crystal; system; method; remark; result
initially bare cubic TaN(100), then modified (N replaced by O: 1.3 per nm²); recoil ejection of O from the surface, 0.77 nm² slab at 0 K, outermost O launched along the outward normal, 1 bond to substrate Ta; PBEsol on r2SCAN geometries; "not checked against measurements; may be of another electronic state than r2SCAN's"; frozen-atom removal energy (to take neutral O far away with every atom frozen) 9.23 eV
stibnite diantimony trisulfide; H_S, Wyckoff position 4c, coordinated by 3 Sb at an average distance of 2.75 Å; r2SCAN+rVV10; -; "Bader charge of the H atom (defect charge +1) -0.35 e; Bader charge of the H atom (defect charge -1) -0.36 e"